ZrCl₄ on amorphous HfO₂ with 6.7 OH/nm² (adsorbed as the whole molecule, 0.84 per square nanometre) was studied in HSE06-D3//r²SCAN+rVV10 (remark: not checked against measurements; one small patch, and a learned potential made the glass; a bond of the surface opens), where its E_ads (negative for stable adsorption) equals -2.93 eV.
SiH2(NMe2)2 adsorbed on α-cristobalite SiO2(101) with 4.9 single silanols per nm² (adsorbed as the whole molecule, 0.61 per square nanometre) was studied in HSE06-D3//r²SCAN+rVV10 (remark: the same calculation in r2SCAN+rVV10 missed its lab check), where its E_ads (negative for stable adsorption) equals -1.01 eV.